Computed values

- Pnma Ca3AsN(100) on Fm-3m KI(110): r2SCAN+rVV10 with HSE06 band edges band offset VBM(Ca3AsN) − VBM(KI) 3.83 eV, band offset CBM(Ca3AsN) − CBM(KI) 0.75 eV
- a-ZrO2–Mo3Nb interface: r2SCAN with HSE06 band edges (remark: a learned potential made the glass; doubtful) Schottky barrier to the valence band 3.949 eV